CuAl in Pm-3m by DFT-PBEsol → density of states within about 0.2 eV of the Fermi energy 0.324 states/eV per atom, average electron speed at the Fermi level 8.850 10⁵ m/s
1T-SnSe2 in P-3m1, at 1 GPa by PBE0 → computed minimum vertical band gap 2.004 eV [lab value: SnSe2 (CdI2 type (C6), P-3m1) at ambient pressure: smallest direct gap = 1.62 eV (direct transition, optical absorption)]